{"formula": "isolated slab with 6 metal-atom layers built from bulk ferroelectric Pca21 ZrO2 in the (001) orientation", "case": "polar c axis, +1.5% in-plane biaxial strain, unpassivated, face labels refer to the polarization before relaxation", "xc": "r2SCAN+rVV10", "remark": "not checked against measurements; the film left that phase as it relaxed, and what it became depends on the search", "average bond distance in metal layer 1 counting from the positively polarised surface [Å]": 2.085, "average bond distance in metal layer 2 counting from the positively polarised surface [Å]": 2.134, "average bond distance in metal layer 3 counting from the positively polarised surface [Å]": 2.138, "average bond distance in metal layer 4 counting from the positively polarised surface [Å]": 2.138, "average bond distance in metal layer 5 counting from the positively polarised surface [Å]": 2.134, "average bond distance in metal layer 6 counting from the positively polarised surface [Å]": 2.085}
{"formula": "unsupported (010) nanosheet comprising 6 cationic layers of m-Hf0.5Zr0.5O2 (P21/c)", "case": "layered Hf/Zr ordering, 4 adsorbed H2O per face, 27 Å² surface cell", "xc": "r2SCAN+rVV10", "remark": "not checked against measurements; some molecules are loosely bound and turn easily; sensitive to the arrangement of H", "bond length averaged over cation layer 1 counting inward from the surface with the higher vacuum level E_vac [Å]": 2.137, "bond length averaged over cation layer 2 counting inward from the surface with the higher vacuum level E_vac [Å]": 2.135, "bond length averaged over cation layer 3 counting inward from the surface with the higher vacuum level E_vac [Å]": 2.134, "bond length averaged over cation layer 4 counting inward from the surface with the higher vacuum level E_vac [Å]": 2.134, "bond length averaged over cation layer 5 counting inward from the surface with the higher vacuum level E_vac [Å]": 2.135, "bond length averaged over cation layer 6 counting inward from the surface with the higher vacuum level E_vac [Å]": 2.129}
{"formula": "vacuum-separated HfO2 (100) slab containing 8 cation planes and constructed from the tetragonal structure (space group P42/nmc)", "case": "orientation given for a 3.6 × 3.6 × 5.2 Å bulk cell, each surface carrying 5 adsorbed H2O per 37 Å²", "xc": "r2SCAN+rVV10", "remark": "not checked against measurements; it may have no barrier to the lower form; only metastable", "mean nearest-neighbor cation–anion distance in cation layer 1 from the surface (two-face average) [Å]": 2.126, "mean nearest-neighbor cation–anion distance in cation layer 2 from the surface (two-face average) [Å]": 2.153, "mean nearest-neighbor cation–anion distance in cation layer 3 from the surface (two-face average) [Å]": 2.158, "mean nearest-neighbor cation–anion distance in cation layer 4 from the surface (two-face average) [Å]": 2.147}